Simulation summary

| Formula | System | Method | Remark | Nuclear quadrupole coupling constant C_Q of ⁶⁷Zn [MHz] | Quadrupolar asymmetry parameter ηQ |
|---|---|---|---|---|---|
| amorphous InGaZnO4 with a low mass density of 5.24 g cm⁻³ | Zn atom (neighbours O at 1.92, 2.03 and 2.24 Å; H at 1.67 Å; nearest metal Zn at 2.88 Å; 1.67 Å from the defect) at an O vacancy holding one H (charge -1; as H on metal; the missing O was bonded to 2 In and 2 Zn; nearest metals In at 1.5 Å, In at 2.1 Å, Zn at 2.5 Å, Zn at 2.6 Å and Ga at 3.9 Å) | r2SCAN | such values missed their lab check; a learned potential made the glass; metals trap two of the electrons, and in HSE06 such forms are almost never as stable as charge +1 | 24.2 | 0.36 |